DFT results

Crystal & Symmetry & Case & Method & Remark & Lowest eigenvalue of the elastic dipole tensor in charge state -2, with the Fermi level at the VBM (positive for lattice expansion) [eV] & Intermediate principal value of the elastic dipole tensor (positive = expansive) for charge state -2, Fermi level at the VBM [eV] & Largest principal value of the elastic dipole tensor in charge state -2 with the Fermi level at the VBM (positive for lattice expansion) [eV] \\
\hline
monoclinic ZrO2 & P21/c & C on O's site next to a vacancy of O, in its lowest form at each charge & HSE06 & not checked against measurements & 1.6 & 4.6 & 14.4 \\